DFT results

With r2SCAN meta-GGA, we obtain for ordered ZnS0.6Se0.2Te0.2 (No. 160) (biaxial ε_∥ = +1.5%, (10-10) plane) an ε_⊥ (normal to the (10-10) plane) of -1.135 %.

Calculations on YScAl2N4 (R3m) (-0.8% biaxial strain in the (10-10) plane) with r2SCAN meta-GGA yield an ε_⊥ (normal to the (10-10) plane) of 0.552 %.

Calculations on calcite CaCO3 (biaxial ε_∥ = +2.25%, (10-10) plane) with r2SCAN meta-GGA yield an ε_⊥ (normal to the (10-10) plane) of -2.083 %.

With r2SCAN meta-GGA, we obtain for ordered Mg0.4Cd0.6S (No. 166) (biaxial ε_∥ = -1%, (10-10) plane) an ε_⊥ (normal to the (10-10) plane) of 0.741 %.